Calculated properties

Compound & Symmetry & System & Functional & Remark & ΔE$_f$ [eV] \\
\hline
Hf$_2$TiTaN & P4/mmm, tetragonal & neutral vacant tantalum site, 40-atom cell, from the pure elements & SCAN+rVV10 & doubtful: it includes the strain energy of another functional's geometry & 2.12 \\
Mg$_2$CdZnO$_4$ & Pm, monoclinic & neutral vacant oxygen site (site 6 of 8), 64-atom cell, from the pure elements & HSE & - & 4.52 \\
Sr$_2$Pd$_3$InGe$_4$ & P$\bar{4}$m2, tetragonal & neutral oxygen at an interstitial site, 30-atom cell, from the pure elements & SevenNet-l3i5 (machine-learned potential) & - & -1.77 \\
In$_4$AsSb$_3$ & I$\bar{4}$2m, tetragonal & neutral indium-on-arsenic antisite defect, 32-atom cell, from the pure elements & SG4 & doubtful: the k-mesh, or the interpolation on it, may be too coarse & 1.24 \\
BeZnTe$_2$ & P$\bar{4}$m2, tetragonal & neutral vacant zinc site, 32-atom cell, from the pure elements & PBEsol+D3(BJ) & doubtful: it includes the strain energy of another functional's geometry & 2.41 \\
TiRhCuSn & F-43m & neutral Ti-on-Cu antisite, 32-atom cell, from the pure elements & rev-vdW-DF2 & doubtful: it includes the strain energy of another functional's geometry & -0.28 \\
VCo$_2$Ga$_3$ & P4/mmm, tetragonal & neutral cobalt-on-vanadium antisite defect, 24-atom cell, from the pure elements & GGA-PBEsol & - & 0.34 \\
Nb$_2$VSi$_2$ & P4/mbm, tetragonal & neutral vacant niobium site, 30-atom cell, from the pure elements & r²SCAN & - & 2.93 \\
CsRb$_2$Ag$_3$Bi$_2$ & R$\bar{3}$m, rhombohedral & neutral hydrogen at an interstitial site, 32-atom cell, from the pure elements & PET-OMat-S (machine-learned potential) & - & 0.74 \\
Sr2Pt4GaAl3 & P-4m2 & neutral Pt vacancy (site 2 of 3), 30-atom cell, from the pure elements & DFT-LDA & doubtful: it includes the strain energy of another functional's geometry & 1.96 \\
WPt$_5$ & Cmmm, orthorhombic & neutral vacant platinum site (site 1 of 3), 36-atom cell, Pt-rich & GGA-PBEsol & - & 1.17 \\
Sc$_7$Ga$_3$N$_2$ & Cmmm, orthorhombic & neutral gallium interstitial, 24-atom cell, from the pure elements & HSE & doubtful: it includes the strain energy of another functional's geometry & 1.41 \\